Simulation summary

formula	symmetry	case	method	remark	result	lab value
HgZn2S2Se	R3m	-	MACE-MPA-0 (machine-learned potential)	without LO-TO splitting	highest Γ-point phonon frequency 293 cm⁻¹	-
ScIr2In	P4/mmm	neutral Ir vacancy (V_Ir), calculated in a cell of 32 atoms	PBEsol	-	density of electronic states g(E) within roughly 0.4 eV on either side of the Fermi level 0.294 states/eV per atom	-
Ti3Pt2PdZnIn2	Amm2	neutral C interstitial defect (C_i), calculated in a cell of 27 atoms	r²SCAN	-	density of electronic states g(E) within roughly 0.4 eV on either side of the Fermi level 0.577 states/eV per atom	-
ZrTiSi2Se2	P4mm	neutral Ti vacancy (V_Ti), calculated in a cell of 48 atoms	r²SCAN	-	mean outward relaxation of the nearest neighbours around the defect 0.005 Å; greatest distance moved by any host atom 0.095 Å	-
Hf2SnS5Se	P3m1	Br substitutional on Se (Br_Se), 1 out of 4	mBEEF	doubtful	net spin magnetisation per cell 0.232 Bohr magnetons; largest single-site spin moment (m_max) 0.043 Bohr magnetons	-
Sn5GeS6	-	2D sheet	r²SCAN	doubtful	EA 3.08 eV	-
Ga2SeS	Pm	2D sheet, number of layers: 2	r2SCAN+D3(BJ)	-	calculated smallest direct gap 2.257 eV	-
Na6OTe2(10-10) surface	P-3m1	thickness t = 5.9 Å	HSE06	-	mean nearest-neighbor separation 2.512 Å; film thickness (nucleus to nucleus) 3.941 Å; smallest interatomic separation 2.241 Å	-
WIr	Cmmm	-	HISS	-	calculated band gap E_g 0.00 eV	-
Ca2InBi5	I4/mmm	neutral Bi vacancy (V_Bi) (next to 8 Bi and 4 Ca), calculated in a cell of 32 atoms	PBEsol	-	density of electronic states g(E) within roughly 0.4 eV on either side of the Fermi level 0.498 states/eV per atom	-
Y2CrMnO6	P2_1/c	neutral Cr-on-Y antisite defect (Cr_Y), calculated in a cell of 40 atoms	r2SCAN+rVV10	not the ground state	net spin magnetisation per cell 31 Bohr magnetons; largest single-site spin moment (m_max) 3.441 Bohr magnetons	-
TiTa6Nb2	P-3m1	(11-20) surface, 6.9 Å film	PBEsol	-	γ_surf 2.47 J m⁻²	-
Sn3P4	R-3m	(11-20) surface, 8.2 Å film	HISS	-	valence band maximum below the vacuum level 5.09 eV	-
Pb5Sn2S5Se2	Cm	neutral Se-on-S antisite defect (Se_S) (site 2 of 5), calculated in a cell of 42 atoms	HSE06	-	mean outward relaxation of the nearest neighbours around the defect 0.057 Å; greatest distance moved by any host atom 0.059 Å	-
tetragonal silver indium selenide	-	P substitutional on Se (P_Se), 1 out of 20	r²SCAN	-	calculated largest spacing between adjacent energy levels near the Fermi level 0.359 eV; calculated HOMO-LUMO gap 0.000 eV	undoped AgInSe2 (chalcopyrite, I-42d): band gap = 1.24 eV (direct)
PdNi3Se6	R3	neutral Ni vacancy (V_Ni) (site 2 of 3), 30-atom supercell, referenced to the pure elements	TM	doubtful: it includes the strain energy of another functional's geometry	formation enthalpy 1.27 eV	-
SnGeS3	P2_1/c	2D sheet, 1 layer thick	r2SCAN+rVV10	-	energy of cleavage 0.31 J m⁻²	-
Ti5Mn4Cu	P4/mmm	-	PBEsol	-	polycrystalline transverse sound velocity 2.725 km s⁻¹; elastic-constant Debye temperature T_D 389.0 K	-
La6SiP2Se3	C2/m	neutral H interstitial defect (H_i), 36-atom supercell, referenced to the pure elements	HSE06	doubtful: it includes the strain energy of another functional's geometry	formation enthalpy 0.01 eV	-
Fe2Pd5Pt	I4/mmm	-	PBEsol+DMFT	-	max. long-lived d moment (PM state) 2.940 Bohr magnetons; largest unscreened (instantaneous) d-shell local moment 3.060 Bohr magnetons	-
ScInN2(010) surface	Pmc2_1	thickness t = 12.2 Å	LDA	-	valence band maximum below the vacuum level 5.56 eV	-
ScMnRh2	P4/mmm	-	r²SCAN	-	lattice parameter a 4.383 Å; c-axis length 3.158 Å	-
InGa4As2Sb3	Cm	Se substitutional on Sb (Se_Sb) (next to 4 Ga), 1 out of 9	r²SCAN	-	lattice parameter a 7.365 Å; unit-cell edge length b 21.29 Å; c-axis length 4.276 Å; average distance from the dopant site to its 4 nearest neighbors 2.619 Å; relative change in volume per atom 0.008 %	-
AgTl2VCl6	-	thin film exposing the (10-10) face, about 12 Å thick, orientation given in the ordered crystal's axes, with fluorine in place of the outermost chlorine	HISS	-	magnetic moment 0.20 Bohr magnetons per atom	-